Simulation summary

Compound  Space group  System  Functional  Remark  Result  observed
ScBiSe  P4/nmm  (110) surface, 10.8 Å film  DFT-HSE06  -  workfunction 3.55 eV  -
IrPd2Sn4  R-3m  (11-20) surface, 10.5 Å film  DFT-HSE06  -  density of states within about 0.2 eV of the Fermi energy 0.358 states/eV per atom  -
tetragonal Sc<sub>2</sub>HfZr<sub>5</sub>N<sub>8</sub>  I4/mmm, tetragonal  -  DFT-r2SCAN  -  volume per atom 11.8 Å^3/atom  -
tetragonal La<sub>2</sub>RhBi<sub>4</sub>  P-4m2, tetragonal  lead substitutional on bismuth (site 2 of 3), 1 in 16  DFT-r2SCAN  -  cell length a 4.647 Å; c 9.932 Å; mean dopant-site bond length (CN = 8) 3.430 Å; ΔV<sub>atom</sub>/V<sub>atom</sub> -0.086 %  -
tetragonal Mg<sub>4</sub>AgGa<sub>5</sub>  P4/mmm, tetragonal  (101)-oriented surface, 8.9 Å film  r2SCAN+SOC  doubtful: it includes the strain energy of another functional's geometry  E<sub>surf</sub> 0.82 J m⁻²  -
Cd5Se4Te  I-4  (100) surface, 14.6 Å film  DFT-PBEsol  -  E<sub>vac</sub> − E<sub>CBM</sub> 4.81 eV  -
Mg4Zn3  P6/mmm  neutral He interstitial, 42-atom cell  DFT-HSE06  -  density of states within about 0.4 eV of the Fermi energy 0.268 states/eV per atom  -
CuIn4  C2/m  neutral C interstitial, 30-atom cell  r2SCAN+rVV10  -  density of states within about 0.4 eV of the Fermi energy 0.358 states/eV per atom  -
monoclinic Ge<sub>2</sub>Si<sub>13</sub>C  Cm, monoclinic  -  DFT-HSE06  -  density of states within about 0.4 eV of the Fermi energy 0.018 states/eV per atom  -
trigonal SrCaCu<sub>2</sub>P<sub>2</sub>  P-3m1, trigonal  -  PET-MAD-S 1.6 (machine-learned potential)  -  volume per atom 19.5 Å^3/atom  -
MoCo2  -  (001) film, about 8 Å thick ({0001} on the underlying hexagonal axes), with Ni for the outermost Co  DFT-PBEsol  -  workfunction 4.92 eV  -
Ba4Sr3CaBi4  I-42m  -  DFT-r2SCAN  -  density of states within about 0.4 eV of the Fermi energy 1.039 states/eV per atom  -
In2S3  R-3c  Sb substituting for S, 1 in 24  MS0  -  computed width of the largest electronic gap close to E<sub>F</sub> 0.225 eV; computed E<sub>LUMO</sub> − E<sub>HOMO</sub> 0.225 eV  undoped In2S3 (I41/amd): band gap = 2.1 eV
Li3CuCl4  R3m  (11-20) surface, 7.6 Å film  DFT-r2SCAN  -  E<sub>vac</sub> − E<sub>CBM</sub> 2.15 eV  -
hexagonal BaPdTe  P-6m2, hexagonal  -  DFT-r2SCAN  -  cell length a 4.723 Å; c 13.72 Å  -
Cu2NiSiO5  C2/m  neutral Ni interstitial, 36-atom cell  DFT-PBEsol  doubtful: the moment doesn't fit the electron count, so bands are partly filled on this k-mesh  density of states within about 0.4 eV of the Fermi energy 0.352 states/eV per atom; spin polarization P close to the Fermi level -5.33 %; M<sub>tot</sub> per cell 9.773 μB; maximum local spin moment 1.548 μB  -